Simulation summary

LAK on r2SCAN geometries predicts that an O atom (bonded to 3 Ga at 1.85 to 1.94 Å) in amorphous Ga2O3 (defect-free, quenched sample 8) (remark: such values missed their lab check; a learned potential made the glass) has a ¹⁷O QCC (C_Q) of 4.75 MHz.